Calculated properties

| Crystal | Symmetry | System | Theory | Remark | Result |
|---|---|---|---|---|---|
| HfTiO4 | P21/m | (010) surface, 3.8 Å film | PBEsol+U | doubtful: it includes the strain energy of another functional's geometry | surface energy 0.5 J/m² |
| NiCu2 | Fm-3m | (111) surface plane, 9.5 Å film | DFT-LDA | - | work function 5.4 eV |
| PtP2SnSe6 | C2 | sheet, 1 layer | r²SCAN | - | ionization energy 5.6 eV |
| geikielite (MgTiO3) | R-3 | (11-20) surface plane, 5.1 Å film | LDA+U | doubtful: it includes the strain energy of another functional's geometry | surface energy 1.7 J/m² |